First-principles data

B-Ta2O5 [C2/c], +1.5% biaxial strain in the (010) plane | DFT (r2SCAN) | longest O–neighbour distance in the first coordination sphere: 2.159 Å | lattice strain perpendicular to the (010) planes: -1.253 %